DFT results

PBE0-D3(BJ) gives gaseous W(CO)5(SMe2) a d_min(W-C), central atom to ligand of 1.984 Å, a longest W-C bond length, centre to ligand of 2.035 Å, a d_W-S (central atom-ligand bond) of 2.540 Å, an IAO partial charge of the central W atom of 0.15 e and a QTAIM atomic charge q(W) at the central atom of 1.48 e. ωB97X-D3(BJ) gives gaseous WMe3⁺ (triplet, cation of: trimethyltungsten) (remark: a ground state's spin is unsure) a minimum center–ligand bond length r(W–C) of 2.018 Å, a maximum W–C distance (central atom to ligand) of 2.043 Å, a smallest ∠(C–W–C) of 108 degrees and a maximum bond angle θ(C-W-C) of 118 degrees. PBE0-D3(BJ) predicts that gaseous W(CO)5(CNMe) (CNMe: methyl isocyanide) has a d_min(W-C), central atom to ligand of 2.026 Å, a longest W-C bond length, centre to ligand of 2.102 Å, an IAO partial charge of the central W atom of 0.21 e and a QTAIM atomic charge q(W) at the central atom of 1.55 e.